Computed values

compound & system & functional & remark & BE(O 1s) relative to E_vac of the surface prior to adsorption (single-line experimental calibration) [eV] & ΔEB(O 1s) relative to the substrate line [eV] \\
\hline
α-cristobalite SiO2(101) with 4.9 single silanols per nm² & O atom (in C10H11HfO; bonded to H and Hf; accepting an H bond from O, donating an H bond to O) of the adsorbed product of the step O-Hf(C5H5)2Cl* + H2O → O-Hf(C5H5)2(OH)* + HCl (earlier: HfCp2Cl2 binds at O-H and loses Cl as HCl), coverage 0.61 per nm² & HSE06 ΔSCF on r²SCAN+rVV10 geometries & its lab check passed, but had no case like this; the product may have lower forms & 536.82 & -1.13 \\